Calculated properties

Q: What does DFT (PBEsol) give for Pb2SSeTe2 in C2, monoclinic (remark: without LO-TO splitting)?
A: The maximum zone-center phonon frequency (no LO-TO splitting) is 265 cm⁻¹.

Q: What does DFT (PBEsol) give for Al4P2AsSb in Pmm2, orthorhombic (at 1 GPa) (remark: without LO-TO splitting)?
A: The maximum zone-center phonon frequency (no LO-TO splitting) is 407 cm⁻¹.

Task: estimate the DFT (r2SCAN) result for CaZr2Ir2 in I4/mmm, tetragonal (remark: without LO-TO splitting).
Answer: maximum zone-center phonon frequency (no LO-TO splitting) 234 cm⁻¹

Task: estimate the PET-OMat-S (machine-learned potential) result for Zn3HgS4 in Cmmm, orthorhombic (remark: without LO-TO splitting).
Answer: maximum zone-center phonon frequency (no LO-TO splitting) 298 cm⁻¹

Task: estimate the DFT (PBEsol) result for Si7C in Amm2, orthorhombic (remark: without LO-TO splitting).
Answer: maximum zone-center phonon frequency (no LO-TO splitting) 627 cm⁻¹

Task: estimate the rVV10 result for zirconium molybdate in P-3m1, trigonal (remark: without LO-TO splitting).
Answer: maximum zone-center phonon frequency (no LO-TO splitting) 971 cm⁻¹

Task: estimate the PET-OMAD-S (machine-learned potential) result for CaAgSb in P63mc (remark: without LO-TO splitting).
Answer: maximum zone-center phonon frequency (no LO-TO splitting) 213 cm⁻¹

Task: estimate the DFT (PBEsol) result for Ta3Pt in Pm-3n, cubic (remark: without LO-TO splitting).
Answer: maximum zone-center phonon frequency (no LO-TO splitting) 235 cm⁻¹

Task: estimate the HSEsol result for Ru3Pt in Pm-3m, cubic (remark: without LO-TO splitting).
Answer: maximum zone-center phonon frequency (no LO-TO splitting) 199 cm⁻¹

Task: estimate the PET-OMat-S (machine-learned potential) result for NbCu4 in I4/m, tetragonal (remark: without LO-TO splitting).
Answer: maximum zone-center phonon frequency (no LO-TO splitting) 237 cm⁻¹

Q: What does HISS give for L12 TaIr3 in Pm-3m (at 6 GPa) (remark: without LO-TO splitting)?
A: The maximum zone-center phonon frequency (no LO-TO splitting) is 206 cm⁻¹.

Task: estimate the DFT (PBEsol) result for Hg2SeTe in P3m1, trigonal (+1.5% uniaxial strain along [1-100]) (remark: without LO-TO splitting).
Answer: maximum zone-center phonon frequency (no LO-TO splitting) 166 cm⁻¹